Simulation summary

formula  system  theory  remark  ¹¹⁵In isotropic hyperfine coupling constant [MHz]  principal ¹¹⁵In hyperfine coupling constant of least magnitude [MHz]  principal ¹¹⁵In hyperfine coupling constant of intermediate magnitude [MHz]  ¹¹⁵In A-tensor principal value (largest by absolute value) [MHz]
amorphous InGaZnO4 with a low mass density of 5.24 g cm⁻³  In atom (neighbours O at 2.08, 2.08, 2.23, 2.40 and 2.47 Å; nearest metal Zn at 2.98 Å; 3.77 Å from the defect) at an O vacancy holding one H (charge 0; as H on metal; the missing O was bonded to 2 Ga and 1 Zn; nearest metals Ga at 1.7 Å, Ga at 1.8 Å, Zn at 3.1 Å, Zn at 3.4 Å and In at 3.8 Å)  LAK on r²SCAN geometries  not checked against measurements; a learned potential made the glass; the isotropic part lacks core polarization; this form is never the stable one in HSE06  811  767  774  891